First-principles data

At the binary-encounter-Bethe (BEB) theory on Hartree-Fock orbitals with an ωB97M-V threshold level, gaseous Rh(Me-amd)(C2H4) (name: (N,N'-dimethylacetamidinato)(ethylene)rhodium) (remark: not checked against measurements; Hartree-Fock's electronic state may differ from DFT's) shows a total electron-impact ionization cross section at 8 eV of 0.277 Å², a total electron-impact ionization cross section at 10 eV of 0.949 Å², a total electron-impact ionization cross section at 12 eV of 2.15 Å², a total electron-impact ionization cross section at 15 eV of 4.58 Å², a total electron-impact ionization cross section at 20 eV of 9.76 Å² and a total electron-impact ionization cross section at 30 eV of 17.6 Å².
At the r2SCAN-D4/SMD//B3LYP-D4 level, the aqueous cleavage of the Si-Si bond of SiH2(SiH3)-SiH3 (a cluster model of silicon) by F⁻ (1 further explicit water, etchant at 1 mol/L, associative path) (remark: this method missed its lab check; with so few waters the separated reactants lie too high, so the etchant seems too reactive) shows a Gibbs energy of the fourth transition state relative to the separated reactants (H transfer, 25 °C) of 49.4 kJ/mol and a Gibbs energy of the product complex relative to the separated reactants (25 °C) of -49.7 kJ/mol.
At the PBEsol on HSE06 geometries level, the v_Zn defect in OZn (charge +1, spin 3/2, about C3v symmetry, nucleus: Zn with 4 O at 1.94 to 2.00 Å, 2.0 Å from the atom with the most spin, mean of 6 alike) (remark: the isotropic part lacks core polarization) shows an isotropic ⁶⁷Zn hyperfine coupling a of -5.46 MHz and an axial ⁶⁷Zn hyperfine coupling b (A∥ = a + 2b) of -0.55 MHz.
According to HSE06, the F_O defect in a-In-Ga-Zn-O with a cation ratio of In:Ga:Zn = 4:2:3 (O site, d(In–O) = 2.07, 2.10, 2.17 Å in the defect-free cell, EF = E_CBM, chemical potentials from ½F2 and ½O2) (remark: a learned potential made the glass; not checked against measurements; one site in one model; the ion has left its site, so it's more like an interstitial near a neutral vacancy) has a formation energy (charge -1) of 0.21 eV.
At the r2SCAN level, Mn substituting for Ti at the (011) twin boundary in C54 TiSi2 (3.53 solute atoms per nm², with a the shortest axis and c the longest) (remark: the solute's site lies off the boundary plane; the functionals differ on the solute's moment) shows a magnetic moment of the Mn solute of 2.29 μB.
According to rev-vdW-DF2, the band of the Si-O stretch of OH bonded to Hf and Si (mixed with the motion of the slab's own bonds; one mode per cell) at the reacting site after the step O-HfCl3* + N2H4 → O-HfCl2(NHNH2)* + HCl (earlier: HfCl4 binds at O-H and loses Cl as HCl) on α-cristobalite SiO2(101) surface with 4.9 single silanol groups per nm² (A_cell = 1.6 nm²) (remark: such values missed their lab check in r2SCAN+rVV10; the product may have lower forms) has a harmonic wavenumber of 812 cm-1.
At the HSE06 ΔSCF level, an Al atom (bonded to 4 O at 1.72 to 1.83 Å; 1.9 Å from the defect's centre; 1.8 Å into the amorphous Al2O3 from the interface) at an O vacancy (charge +2; 0.1 Å into the amorphous In3GaZn2O8 from the interface) in a stack of a-Al2O3 on a-In3GaZn2O8 (remark: atoms' shifts narrowly missed their lab check; one small model of the interface; includes a wider rearrangement of the stack; atoms move off their sites; the frozen core made Al's shifts 12% off in test molecules) shows a core-level Al 2p binding-energy shift (relative to the same atom without the defect) of 0.96 eV.
At the HSE06 level, substitutional Hf on the Mo site with an adjacent H adatom in freestanding single-layer 2H-MoS2 (remark: the same atoms are lower as another defect; such values missed their lab check) shows a transition level above valence band (+1/0) of -0.03 eV, a transition level below conduction band (+1/0) of 2.26 eV, a transition level relative to the vacuum level (+1/0) of -6.41 eV, a transition level above valence band (0/-1) of 0.89 eV, a transition level below conduction band (0/-1) of 1.33 eV and a transition level relative to the vacuum level (0/-1) of -5.48 eV.
According to rev-vdW-DF2 with HSE06 band edges, the Zr_Zn defect in GaInO4Zn (R3m, no. 160) (Δμi = 0 for all elements, relative to the elemental phases) (remark: not checked against measurements) has a formation energy with Fermi level in mid gap of -6.26 eV and a most stable charge with Fermi level in mid gap of 2 e.
According to HSE06-D3(BJ)//r2SCAN+rVV10, the reaction OH* + EtSH → SEt* + H2O (EtSH = ethanethiol) on amorphous Al2O3 film surface with an areal OH density of 7.2/nm² (slab cell with a surface area of 1.11 nm²) (remark: not checked against measurements; one patch of a glass that a learned potential made; other bonds change too; the slab has a lower form) has a reaction energy (from the separated reactants to the adsorbed products) of -0.26 eV, a reaction energy (from the separated reactants to the separated products) of 0.77 eV and a desorption energy of the gaseous product of 1.02 eV.
At the a mean-field microkinetic model on r2SCAN+rVV10//rev-vdW-DF2 (worse than guessing on published processes) level, thermal ALD of CuAl2 on Al-terminated θ-CuAl2(001) from Cu(dmap)2, then Al(CH3)2Cl, then H2 (doses: 10 Pa for 2 s then 100 Pa for 10 s then 100 Pa for 10 s, with 5 s purges, dmap: 1-dimethylamino-2-propoxide) (remark: this model missed its lab check; the precursor already loosens a ligand as it lands; the model has no sink for the precursor's carbon, so any that stays limits growth; saturation is unsure, as dense layers rebuild the surface; no growth of CuAl2; that may be false, as this functional puts deposition too far uphill) shows a net Al growth per cycle (100 °C) of 0.00 atoms/nm² and a net Cu growth per cycle (100 °C) of 0.088 atoms/nm².
According to RPBE on rescaled rev-vdW-DF2 geometries, C substituting for one Rh atom at a depth of 1.8 Å in Rh(100) (C displaced from the lattice site after relaxation) (remark: the same calculation in rev-vdW-DF2 missed its lab check on pure metals) has a substitution energy (C taken from gaseous CH4 minus 2 H2, Rh returned to solid Rh) of 2.17 eV and a segregation energy (from the like site 3.7 Å deep, negative if this site is favored) of -1.46 eV.
According to r2SCAN+rVV10//rev-vdW-DF2, the reaction MoO2Br2(g) + 5/3 Si3H8(g) → MoSi2(s) + SiBr2(g) + 2 SiO(g) + 20/3 H2(g) (remark: this method missed its lab check, putting depositions too far uphill) has an electronic reaction energy of 1.88 eV, a reaction free energy with each gas at 1 bar (200 °C) of -2.21 eV, a reaction free energy with each gas at 1 bar (300 °C) of -2.98 eV and a reaction free energy with each gas at 1 bar (400 °C) of -3.75 eV.
At the r2SCAN+rVV10 level, a full inhibitor layer of acetylacetone (enol) (bound by Hacac + OH* → C5H7O2* + H2O) on amorphous HfO2 film surface with an areal OH density of 6.7/nm² (grafting density 3.3 molecules/nm², 1.19 nm² simulation cell) (remark: one patch of a glass that a learned potential made) shows a highest occupied level of the slab (relative to vacuum) of -4.26 eV and a lowest unoccupied level of the slab (relative to vacuum) of -1.74 eV.
According to HSE06 (partly with r2SCAN force constants) + T-matrix and Boltzmann transport, N on O's site in wurtzite BeO (P63mc) (charge -1, no free-carrier scattering, 1e20 defects/cm³, averaged over directions) (remark: the same calculation in r2SCAN missed its lab check on dopants that give free carriers; the defect's scattering is probably a little low; the change in the bonds probably reaches beyond the atoms calculated) has a lattice thermal conductivity at 300 K (free paths limited by boundaries to 20 nm) of 53.6 W/(m K), a lattice thermal conductivity at 300 K (free paths limited by boundaries to 100 nm) of 144 W/(m K) and a lattice thermal conductivity at 300 K (free paths limited by boundaries to 1000 nm) of 264 W/(m K).
According to rev-vdW-DF2 on r2SCAN+rVV10 geometries, the reaction La-O + H2O → La-OH + H-O of one molecule with one La-O bond in a-La2Si2O7 (at one 2.75 Å bond chosen for a low-lying TS, where the attacked La has 8 O neighbors and the leaving O has 1 Si and 2 La, at 92° and 98° to the bond) (remark: the same calculation in r2SCAN+rVV10 missed its lab check on reaction energies; a learned potential made the glass; other bonds change too; the search is unsure in glasses with a metal; the attacked bond doesn't fully break; the product is barely a minimum) has a reaction energy (from the free gas and the empty glass, negative if favourable) of -0.61 eV.